Simulation summary

[r2SCAN meta-GGA] double perovskite Ba2ZnReO6: r2SCAN saturation magnetization μ_0M_s = 0.09 T